First-principles data

At the HSE06 + Boltzmann transport with a constant mean free path level, BaRh2B2 (#139) (geometry optimized at the r²SCAN level) (remark: the same calculation in r2SCAN missed its lab check; the mean Hall coefficient's sign depends on the scattering that is assumed) shows an ordinary Hall effect (OHE) coefficient in a weak a-axis magnetic field at 295 K (negative for electrons) of -6.78 ×10⁻¹⁰ m³/C, an ordinary Hall resistivity per unit field ρH/B at 295 K for weak B along c (negative for electron-like conduction) of 22.0 ×10⁻¹⁰ m³/C and an ordinary Hall effect (OHE) coefficient averaged over orientations at 295 K (weak field, negative for electrons) of 2.83 ×10⁻¹⁰ m³/C.